DFT results

[PBEsol] (111)-stacked superlattice of perovskite-structured SrTiO3 and BaTiO3, 1 and 3 cation planes in turn, stress-free, space group R3m, pseudocubic axes a ≤ b ≤ c (remark: the same calculation in r2SCAN+rVV10 missed its lab check; the cell is polar, so this may be a frozen ferroelectric's response; omits the quantum motion that keeps real SrTiO3 non-polar): soft-mode frequency ωs in the a direction = 154 cm^-1, soft-mode wavenumber along b = 154 cm^-1, c-axis soft-mode frequency = 154 cm^-1, ratio of the soft-mode dielectric strength to the ionic permittivity along a = 0.22, soft-mode dielectric strength normalised to the sum over all polar phonons (E ∥ b) = 0.22, fraction of the c-axis ionic permittivity due to the soft mode = 0.29
[PBEsol] anatase TiO2 with 1 Sr for Ti and 2 F for O in 8 formula units, lowest arrangement found, stress-free, space group P-42m, the ideal anatase cell's axes a ≤ b (remark: the same calculation in r2SCAN+rVV10 missed its lab check): soft-mode frequency ωs in the a direction = 185 cm^-1, soft-mode wavenumber along b = 185 cm^-1, c-axis soft-mode frequency = 250 cm^-1, ratio of the soft-mode dielectric strength to the ionic permittivity along a = 0.27, soft-mode dielectric strength normalised to the sum over all polar phonons (E ∥ b) = 0.27, fraction of the c-axis ionic permittivity due to the soft mode = 0.20